Simulation summary

Tl3CuMn2Cl9 (C2/m, #12) | r2SCAN+U | energy above the hull (EAH) 19 meV per atom | density ρ 4.97 g/cm^3 | formation energy E_f calculated with spin–orbit coupling (SOC) -1.241 eV per atom